DFT results

LaPt₂Zn₂ [#139]
functional: LDA
DOS within ~0.4 eV of EF: 0.458 states/eV per atom

YNiP [#194]
functional: r2SCAN
DOS within ~0.4 eV of EF: 0.442 states/eV per atom

Ni₆InSb [#123], Fe replacing Ni (next to 4 In and 8 Ni), sublattice concentration 1/24
functional: PBEsol
DOS within ~0.4 eV of EF: 0.740 states/eV per atom
degree of spin polarisation around EF: -15.70 %
total spin moment per cell: 3.47 μ_B
maximum site-projected spin moment: 2.680 μ_B

MnTe₂ [#164], Ga replacing Mn, sublattice concentration 1/9
functional: rVV10
DOS within ~0.4 eV of EF: 0.607 states/eV per atom
degree of spin polarisation around EF: 2.75 %
total spin moment per cell: 23.21 μ_B
maximum site-projected spin moment: 3.248 μ_B